crystal & symmetry & case & theory & remark & E$_{form}$ [eV] \\
\hline
Ni$_2$CoMgC & No. 123 & neutral Co vacancy, 30-atom simulation cell, with respect to the elemental phases & hybrid DFT (HSE06) & doubtful: it includes the strain energy of another functional's geometry & 0.5 \\
Al$_4$GeSiO$_{10}$ & No. 38 & neutral Al vacancy (site 1 of 2), 48-atom simulation cell, with respect to the elemental phases & r²SCAN+D3(BJ) & doubtful: it includes the strain energy of another functional's geometry & 13.2 \\
Cu$_2$RhMg$_3$ & No. 164 & neutral Mg antisite on the Cu site, 36-atom simulation cell, with respect to the elemental phases & SevenNet-0 (machine-learned potential) & - & 0.2 \\
Co$_9$B$_2$Si$_4$ & No. 121 & neutral Co vacancy (4-fold site), 30-atom simulation cell, with respect to the elemental phases & hybrid DFT (HSE06) & doubtful: it includes the strain energy of another functional's geometry & 1.7 \\